Computed values

Task: estimate the r2SCAN on HSE06 geometries result for interstitial C next to interstitial N in diamond cubic Si (Fd-3m) (charge 0, spin 1/2, about Cs symmetry, nucleus: Si with 1 N at 1.74 Å, 1 C at 1.84 Å and 3 Si at 2.32 to 2.50 Å, 1.84 Å from the atom with the most spin, mean of 2 alike) (remark: the isotropic part lacks core polarization).
Answer: isotropic ²⁹Si hyperfine coupling a 30.7 MHz and axial ²⁹Si hyperfine coupling b (A∥ = a + 2b) -0.97 MHz